[optB86b-vdW] BaAs4O6S [#191]: density = 4.79 g/cm³
[r2SCAN+rVV10] Hf2Pd [#139]: density = 13.47 g/cm³, energy above competing phases = -62 meV/atom, cohesive energy = 6.46 eV/atom, states at Fermi level = 0.56 per eV per atom
[r2SCAN] TiCu2 [P6/mmm]: density = 6.32 g/cm³, energy above competing phases = 495 meV/atom, cohesive energy = 3.79 eV/atom, states at Fermi level = 0.94 per eV per atom
[r2SCAN] geikielite (magnesium titanate) [#148]: density = 3.90 g/cm³, energy above competing phases = -20 meV/atom, cohesive energy = 6.22 eV/atom; vs lab value: density 3.85 g/cm³
[r2SCAN] Y3ThP4 [#139]: density = 5.48 g/cm³, energy above competing phases = 4 meV/atom, cohesive energy = 5.83 eV/atom, states at Fermi level = 0.22 per eV per atom
[PBEsol] ZrRu6P4 [#187]: density = 9.22 g/cm³, states at Fermi level = 0.39 per eV per atom
[r2SCAN+rVV10] SrBrCl [#62]: density = 4.15 g/cm³, energy above competing phases = -27 meV/atom, cohesive energy = 4.29 eV/atom
[r2SCAN+rVV10] MgSnCl6 [#149]: density = 2.91 g/cm³, energy above competing phases = -31 meV/atom, cohesive energy = 3.25 eV/atom
[r2SCAN] IrGa3 [#63]: density = 10.38 g/cm³, energy above competing phases = 21 meV/atom, cohesive energy = 4.30 eV/atom, states at Fermi level = 0.30 per eV per atom
[r2SCAN] Rb2CaHf11N16 [P21/c]: density = 8.75 g/cm³, energy above competing phases = 22 meV/atom, cohesive energy = 6.73 eV/atom
[r2SCAN+rVV10] Zn2BeS3 [#44]: density = 3.72 g/cm³, energy above competing phases = 16 meV/atom, cohesive energy = 3.79 eV/atom
[r2SCAN+rVV10] Be4AsTe2I [#82]: density = 4.75 g/cm³, energy above competing phases = 49 meV/atom, cohesive energy = 3.49 eV/atom